The band of the bend of OH bonded to Si (mixed with the Si-O stretch of OH bonded to Si; motion of the slab's own bonds; 5 modes per cell) at the reacting site after the step O-SiMe3* + Al2Me6 → O-Al2Me5* + SiMe4 (earlier: SiMe3(NMe2) binds at O-H and loses NMe2 as HNMe2) on α-cristobalite SiO2(101) with 4.9 single silanols per nm² (1.6 nm² cell) was studied in DFT-PBEsol (remark: such values missed their lab check in r2SCAN+rVV10; the product may have lower forms), where its harmonic wavenumber (intensity-weighted mean) equals 872 cm-1.